Computed values

Cs2LiPaSe4 (space group P2/m)
functional: r²SCAN+rVV10
average Bader charge of Cs: 0.77 e
average Bader charge of Li: 0.91 e
average Bader charge of Pa: 2.18 e
average Bader charge of Se: -1.16 e

tetragonal AgSb₂As (space group P4mm)
functional: r2SCAN
number of electrons in occupied 4d states per Ag atom: 9.8
occupied Ag 4d band center relative to the Fermi level: -5.02 eV
number of electrons in occupied 5s states per Sb atom: 1.8
occupied Sb 5s band center relative to the Fermi level: -8.98 eV
number of electrons in occupied 5p states per Sb atom: 3.2
occupied Sb 5p band center relative to the Fermi level: -3.05 eV

tetragonal La₂Zn₃Ga₄Al (space group P4̄m2)
functional: r2SCAN
wavelength of the dip in R(λ): 740 nm
reflectance at the dip: 55 %

Cs2LiGaAs2 (space group Ibam)
functional: r²SCAN+rVV10
energy offset between the first and second valence bands: 0.08 eV

W3B (space group Cmcm)
functional: r2SCAN
absorption cross section per unit volume of a small sphere in water from 400 to 700 nm: 10 μm²/μm³
absorption cross section per unit volume of a small sphere in water from 700 to 1350 nm: 4.1 μm²/μm³

trigonal Li₂CeBr₆ (space group P3̄1c)
functional: HSE06
calculated min. direct gap: 2.64 eV
calculated band gap with SOC: 2.41 eV
calculated lowest direct energy gap with spin–orbit effects: 2.41 eV

triclinic ScAu₈Ga₂ (space group P1̄)
functional: r2SCAN
abs(CQ) for Ga: 18.5 MHz
position of the highest-frequency peak in the gallium NQR spectrum: 9.60 MHz

BaCaAu2 (space group Amm2)
functional: r2SCAN
ρλ figure of merit along the worst transport axis: 29.5 ×10⁻¹⁶ Ω m²

trigonal Na₃Ca(BO₃)₂ (space group P3̄m1)
functional: HSE06
calculated energy gap for one spin direction: 5.11 eV

monoclinic K₃CeHo₂S₆ (space group C2/m)
functional: r²SCAN+rVV10
remark: 4f levels left out
calculated Eg: 0.8 eV

orthorhombic NiAsS (space group Pmn2₁)
functional: r2SCAN
density of electronic states at εF: 0.46 per eV per atom

trigonal Ag₆Zn₃F₁₄ (space group P3)
functional: HSE06
calculated min. direct gap: 0.79 eV